Computed values

compound & space group & case & theory & result \\
\hline
Hf2WSn3 & R-3m & - & HSE06 & DOS near EF (about ±0.2 eV) 0.755 states/eV per atom; Voigt–Reuss–Hill shear modulus 23.21 GPa; E_VRH 65.83 GPa; C11 157.1 GPa; C12 122.0 GPa; C13 98.20 GPa \\
Hf2ZnN & R-3m & - & HSE12s & DOS near EF (about ±0.2 eV) 0.297 states/eV per atom; average vF 5.939 10⁵ m/s \\
AgNi2In & P63/mmc & on the lattice of MgNi2In & HSE12 & DOS near EF (about ±0.2 eV) 0.327 states/eV per atom \\
tetragonal LaAg2Al2 & I4/mmm & (110) in-plane biaxial strain of -1.5% & PBEsol & DOS near EF (about ±0.2 eV) 0.605 states/eV per atom; elastic strain energy 3.191 meV atom⁻¹; mean biaxial stress (tension positive) -1.708 GPa \\